Calculated properties

InGaZnO4 (space group P2/m), nearest-neighbor V_Ga–H_i pair, ordered cations, spin moment of 1 μB in the +1 charge state and 0 μB in the 0 charge state
functional: HISS
remark: one charge is never the lowest (negative U)
mass-weighted displacement ΔQ between the charge states (+1/0): 3.13 amu^½ Å
largest displacement of an atom between the charge states (+1/0): 0.16 Å